According to MACE-MPA-0 (machine-learned potential), NbW6 in #12 has a bulk elastic modulus of 346 GPa.
At the HSE06+D3(BJ) level, C7H13Cl2N in #19 (at p = 1 GPa) (remark: doubtful: the cell isn't fully relaxed) shows a lowest optical phonon frequency at Γ (imaginary shown as negative) of 34.11 cm^-1.
At the SevenNet-l3i5 (machine-learned potential) level, CeZnCd in #194 (remark: without LO-TO splitting) shows a maximum zone-center phonon frequency (no LO-TO splitting) of 139 cm^-1.
At the HISS level, C8H26In2N4 in #2 shows a calculated smallest valence-to-conduction band gap at the same k-point of 4.826 eV.
At the PET-MAD-S 1.6 (machine-learned potential) level, Sc4CSeS in #74 shows a lowest optical phonon frequency at Γ (imaginary shown as negative) of 117.8 cm^-1.
According to DFT-PBEsol, TaNi4Al3 in #123 has a formation energy of -0.6 eV/atom.
According to MS2, RuCuAl4 in #123 (+0.75% biaxial strain parallel to (001)) has a density of states within about 0.2 eV of the Fermi energy of 0.446 states/eV per atom.
At the TPSS level, 6R-TaSe2 in R3m shows a density of states within about 0.2 eV of the Fermi energy of 0.619 states/eV per atom.